Simulation summary

Compound, Symmetry, Method, Mean atomic volume [A^3/atom]
GeSb2S2Te2, I-4m2, PET-OMat-S (machine-learned potential), 27.1